First-principles data

the gas-phase dissociation Al(tBu)⁺ → Al + tBu⁺
functional: ωB97M-V//ωB97X-D3(BJ)
remark: not checked against measurements
dissociation energy at 0 K: 2.22 eV